Calculated properties

r2SCAN+rVV10 gives Ac3AsSe2 in Immm a formation energy of -2.1 eV/atom. DFT (PBEsol) predicts that rhombohedral CaHf5TiTaCo7Sb8 in R3m, rhombohedral has a bulk modulus of 126 GPa. r2SCAN meta-GGA predicts that trigonal Tm15H4O15F11 in P3m1, trigonal (remark: 4f moments left out) has a net magnetic moment of 0.0 μB/atom. r2SCAN meta-GGA gives triclinic CuAgP4 in P-1, triclinic a density of 4.70 g/cm³, an energy above competing phases of 20 meV/atom and a cohesive energy of 3.49 eV/atom. AMSET without the carriers' screening of phonons (r2SCAN's bands fitted to HSE06's, with spin-orbit coupling) predicts that monoclinic Na2AuP in C2/c, monoclinic has a share of polar phonons in the pure crystal's scattering of electrons at 600 K of 97 %, a ratio of the best axis's peak power factor with electrons at 600 K by AMSET to the worst axis's at that doping of 2.6, a peak power factor with electrons at 600 K by AMSET along the best axis of 6.1 μW/(cm K²), a conductivity with 10¹⁹ electrons per cm³ at 600 K by AMSET of 34 S/cm and a mobility with 10¹⁹ electrons per cm³ at 600 K by AMSET of 21 cm²/(V s). HSE06 hybrid DFT predicts that orthorhombic cadmium tin nitride in Pna21, orthorhombic has a calculated band gap of 0.8 eV. r2SCAN meta-GGA gives the (01-15) surface of CaCu2Al in R-3m a work function of 3.1 eV. r2SCAN meta-GGA predicts that LaNb3O6 in P-62m has a density of 6.26 g/cm³ and a cohesive energy of 7.02 eV/atom.